Computed values

We ran transition-state theory on ωB97M-V//r2SCAN+rVV10 on the reaction O-H* + Hf(NMe2)4 → O-Hf(NMe2)3* + HNMe2 (Hf(NMe2)4 = tetrakis(dimethylamido)hafnium) at a full inhibitor layer of butyl(dimethylamino)dimethylsilane (bound by SiMe2(nBu)(NMe2) + H* → SiC6H15* + C2H7N; 2.5 per nm²), less one molecule per cell, on amorphous HfO$_2$ film surface with an areal OH density of 6.7/nm² (surface cell area 1.19 nm², p = 10 Pa) (remark: not checked against measurements; one patch of a glass that a learned potential made; with estimated vibrations) and found that its Arrhenius activation energy of the reaction from the adsorbed state at 250 °C is 0.08 eV, its log10[k(250 °C)/s⁻¹] for the adsorbed precursor state reacting is 12.3, its log k$_b$ (base 10, backward reaction, s⁻¹) at 250 °C is 6.4 and its log10 of the reactive uptake coefficient at 250 °C is -3.9.